crystal	space group	case	method	computed Eg [eV]
HgZnSe2	I-42d	on the lattice of CdZnSe2	HSE	0.96
ordered Sc0.25Al0.75N	Amm2, #38	-	HSE	4.36